Task: estimate the PBEsol result for tetragonal Li3Sn2 (space group I4/mmm).
Answer: magnetic moment 0.00 Bohr magnetons per atom

Q: What does PBE+D3 give for BaIrN (space group P4/mmm)?
A: The magnetic moment is 0.00 Bohr magnetons per atom.

Task: estimate the r²SCAN result for cubic Al6CuLi (space group Fm-3m).
Answer: magnetic moment 0.00 Bohr magnetons per atom

Q: What does PBE give for tetragonal Pd2SeTh2 (space group I4/mmm)?
A: The magnetic moment is 0.00 Bohr magnetons per atom.

Task: estimate the r²SCAN result for monoclinic NbNdO4 (space group C2/c) (remark: 4f moments left out).
Answer: magnetic moment 0.00 Bohr magnetons per atom

Task: estimate the r²SCAN result for tetragonal AuNaS2 (space group P4/mbm).
Answer: magnetic moment 0.00 Bohr magnetons per atom

Task: estimate the rev-vdW-DF2 result for hexagonal Cl3FSn (space group P63/m).
Answer: magnetic moment 0.00 Bohr magnetons per atom

Q: What does r²SCAN give for orthorhombic CoH4Sc (space group Cmcm)?
A: The magnetic moment is 0.00 Bohr magnetons per atom.